{"formula": "anatase TiO₂:Al (4 Al replacing Ti, 2 O vacancies, 12-formula-unit cell)", "case": "stress-free P1 structure, one SQS configuration, indexed on the ideal anatase cell with a ≤ b", "xc": "r2SCAN+rVV10", "remark": "this method missed its lab check", "soft TO mode frequency for E ∥ a [cm^-1]": 637, "soft-mode frequency along the b axis [cm^-1]": 379, "soft-mode frequency along the c axis [cm^-1]": 419, "proportion of the ionic dielectric response along a arising from the soft phonon": 0.06, "proportion of the ionic dielectric response along b arising from the soft phonon": 0.13, "c-axis soft-mode contribution normalized to the c-axis ionic dielectric constant": 0.13}
{"formula": "the reaction Si3H8* → SiH3SiH2SiH2* + H* on Ni/Si-terminated NiSi(111)", "xc": "RPBE//rev-vdW-DF2", "remark": "the reactant is unbound in this method, so this means little", "reaction barrier measured from the adsorbed reactant [eV]": 0.10}
{"formula": "amorphous InGaZnO₄", "case": "O atom (neighbours Ga at 1.82 Å (which has 4 O), Zn at 2.04 Å (5 O), In at 2.10 Å (5 O)), pristine, quenched model 5, 1 eV broadening, energies calibrated against the measured ZnO peak", "xc": "r2SCAN with a full core hole", "remark": "such values missed their lab check; a learned potential made the glass", "E_onset (O K-edge, σ = 0.25 Mb) [eV]": 531.85, "O K-edge XAS intensity-weighted average energy (IWAE, 528–548 eV) [eV]": 538.43, "O K-edge XAS peak position (1st of 4 peaks) [eV]": 533.5, "energy of the 2nd of 4 maxima in the oxygen K-edge X-ray absorption spectrum [eV]": 535.5, "O K-edge absorption peak energy (3rd of 4 peaks) [eV]": 538.4, "location of the 4th of 4 maxima in the O K-edge absorption cross-section [eV]": 546.4}
{"formula": "gaseous AlF2I", "case": "name: difluoroiodoaluminium", "xc": "ωB97M-V//ωB97X-D3(BJ)", "Al 3s character of the excess-electron orbital in the relaxed anion [%]": 41, "Al 3p character of the excess-electron orbital in the relaxed anion [%]": 26, "I 5p character of the excess-electron orbital in the relaxed anion [%]": 14, "F 2p character of the excess-electron orbital in the relaxed anion [%]": 8, "fraction of the excess-electron orbital not spanned by the occupied free-atom shells at the anion equilibrium geometry [%]": 10, "excess-electron orbital RMS radius (optimised anion) [angstrom]": 2.1}
{"formula": "Si3N4 on the polar faces of Al0.25Ga0.75N", "case": "N atom (bonded to 2 Si at 1.73 Å and 1 Ga at 1.91 Å; 3.7 Å from the defect's centre; 1.2 Å into the amorphous Si3N4 from the interface at the metal face (0001) of Al0.25Ga0.75N) at interstitial H (charge -1; 0.9 Å into the amorphous Si3N4 from the interface at the metal face (0001) of Al0.25Ga0.75N) in a stack", "xc": "HSE06 ΔSCF", "remark": "atoms' shifts narrowly missed their lab check; one small model of the interface; a bond of the stack has broken; includes this model's interface dipole", "N 1s core-level shift relative to the mean binding energy inside defect-free Al₀.₂₅Ga₀.₇₅N [eV]": -0.75}
{"formula": "N at an interstitial site of the Σ5(210)[001] STGB in Al₃Sc (L12 structure)", "case": "GB solute coverage = 0.89 atoms nm⁻²", "xc": "r2SCAN", "min. N-Al interatomic distance, d_min [angstrom]": 1.93, "min. N-Sc interatomic distance, d_min [angstrom]": 2.17, "segregation-induced normal expansion of the grain boundary, relative to the undecorated boundary [angstrom]": 0.05}
{"formula": "clean, 2×1-reconstructed (001) face of silicon", "case": "band of the Si-H stretch of SiH bonded to three Si (one mode per cell) at the reacting site after the step Si2H6(g) → Si2H5* + H* (at the two atoms of one dimer (bare Si and bare Si)), cell area 2.4 nm²", "xc": "PBEsol", "remark": "not checked against measurements; the product may have lower forms", "surface-normal component of the infrared intensity per cell [km/mol]": 7.4}
{"formula": "B19 MoRh", "sg": "Pmma", "xc": "TASK", "remark": "not checked against measurements; the lattice has imaginary phonons at 295 K in one or more functionals", "a-axis ρ₀λ figure of merit in the constant-mean-free-path approximation [×10⁻¹⁶ Ω m²]": 6.67, "resistivity–mean free path product for transport along b, constant-λ approximation [×10⁻¹⁶ Ω m²]": 5.17, "ρ₀λ product along c (constant mean free path approximation) [×10⁻¹⁶ Ω m²]": 7.30, "ρλ averaged over directions at constant λ [×10⁻¹⁶ Ω m²]": 6.24}